Within PBEsol, zirconium zinc carbide (Zr2ZnC) [R-3m, No. 166] is found to have an elastic Debye temperature of 460.2 K.